Crystal & Symmetry & Theory & Result & lab value \\
\hline
BeZnSeTe & No. 160 & DFT (PBEsol) & unit-cell parameter a 3.975 Å; unit-cell parameter c 19.41 Å; ρ 5.268 g cm⁻³; average nearest-neighbor distance ⟨d_NN⟩ 2.323 Å; shortest center-to-vertex distance in the Se coordination polyhedron 2.209 Å; longest Se bond length in the first coordination shell 2.442 Å & - \\
wurtzite ZnTe & No. 186 & DFT (PBEsol) & unit-cell parameter a 4.280 Å; unit-cell parameter c 7.047 Å; ρ 5.732 g cm⁻³; average nearest-neighbor distance ⟨d_NN⟩ 2.627 Å; closest interatomic contact involving zinc 2.627 Å & a = 4.31, c = 7.09 Å (wurtzite, 298 K); ZnTe (zincblende, F-43m): density = 5.636 g/cm³ \\
layered perovskite K2ZnF4 & - & DFT (PBEsol) & unit-cell parameter a 4.067 Å; unit-cell parameter c 12.99 Å; ρ 3.393 g cm⁻³; average nearest-neighbor distance ⟨d_NN⟩ 2.188 Å & a = 4.058, c = 13.109 Å (K2NiF4 type) \\
TiMo & No. 221 & DFT (PBEsol) & unit-cell parameter a 3.127 Å; ρ 7.811 g cm⁻³; average nearest-neighbor distance ⟨d_NN⟩ 2.708 Å & - \\